Cs2In3Cl5 (C2/m) | r²SCAN+rVV10 shifted to the HSE06 gap | static refractive index n(0): 2.06 | optical dielectric constant: 4.26 | RI at 589 nm: 2.30 | double refraction at long wavelengths: 0.113 | optical birefringence at 589 nm: 0.313 | direct optical absorption onset E_onset at 1 μm⁻¹: 2.31 eV
HfSr₃Ge₂O₉ (P3̄m1) | r²SCAN shifted to the HSE06 gap | static refractive index n(0): 1.94 | optical dielectric constant: 3.78 | RI at 589 nm: 1.97 | double refraction at long wavelengths: 0.002 | optical birefringence at 589 nm: 0.001 | Abbe no.: 46
Ga₂MnBr₈ (C2/m) | r²SCAN+U+rVV10 shifted to the HSE06 gap | static refractive index n(0): 1.88 | optical dielectric constant: 3.55 | RI at 589 nm: 1.93 | double refraction at long wavelengths: 0.072 | optical birefringence at 589 nm: 0.080 | Abbe no.: 27
Ru₂PbO₆ (P3̄1m) | r²SCAN shifted to the HSE06 gap | static refractive index n(0): 3.17 | optical dielectric constant: 10.0 | RI at 589 nm: 4.57 | double refraction at long wavelengths: 0.371 | optical birefringence at 589 nm: 1.388 | direct optical absorption onset E_onset at 1 μm⁻¹: 1.64 eV
Sc₂LiCl₆ (R3) | r²SCAN shifted to the HSE06 gap | static refractive index n(0): 1.98 | optical dielectric constant: 3.91 | RI at 589 nm: 2.37 | double refraction at long wavelengths: 0.422 | optical birefringence at 589 nm: 1.244 | direct optical absorption onset E_onset at 1 μm⁻¹: 1.78 eV
NpLi₂K₂Se₄ (C2/m) | r²SCAN+rVV10 shifted to the HSE06 gap | static refractive index n(0): 2.22 | optical dielectric constant: 4.92 | RI at 589 nm: 2.38 | double refraction at long wavelengths: 0.117 | optical birefringence at 589 nm: 0.172 | direct optical absorption onset E_onset at 1 μm⁻¹: 2.47 eV
CaCsI₂Br (P4/mmm) | r²SCAN shifted to the HSE06 gap with spin–orbit coupling | static refractive index n(0): 1.80 | optical dielectric constant: 3.26 | RI at 589 nm: 1.85 | double refraction at long wavelengths: 0.027 | optical birefringence at 589 nm: 0.033 | Abbe no.: 27
Ba3SrMg2Te2O12 (R3m) | r²SCAN shifted to the HSE06 gap | static refractive index n(0): 1.89 | optical dielectric constant: 3.57 | RI at 589 nm: 1.92 | double refraction at long wavelengths: 0.000 | optical birefringence at 589 nm: 0.000 | Abbe no.: 47
MnNi₂Cl₆ (C2/m) | r²SCAN+U+rVV10 shifted to the HSE06 gap | static refractive index n(0): 1.88 | optical dielectric constant: 3.53 | RI at 589 nm: 1.92 | double refraction at long wavelengths: 0.062 | optical birefringence at 589 nm: 0.069 | Abbe no.: 34
GaCrV3Se8 (R3m) | r²SCAN shifted to the HSE06 gap | static refractive index n(0): 3.67 | optical dielectric constant: 13.4 | RI at 589 nm: 3.79 | double refraction at long wavelengths: 0.155 | optical birefringence at 589 nm: 1.052 | direct optical absorption onset E_onset at 1 μm⁻¹: 0.61 eV
Y₃ErNa₄Se₈ (R3̄m) | r²SCAN+rVV10 shifted to the HSE06 gap | static refractive index n(0): 2.35 | optical dielectric constant: 5.54 | RI at 589 nm: 2.51 | double refraction at long wavelengths: 0.122 | optical birefringence at 589 nm: 0.165 | direct optical absorption onset E_onset at 1 μm⁻¹: 3.63 eV
PuCe₃Rb₄S₈ (R3̄m) | r²SCAN+rVV10 shifted to the HSE06 gap | static refractive index n(0): 2.03 | optical dielectric constant: 4.10 | RI at 589 nm: 2.10 | double refraction at long wavelengths: 0.124 | optical birefringence at 589 nm: 0.162 | direct optical absorption onset E_onset at 1 μm⁻¹: 2.57 eV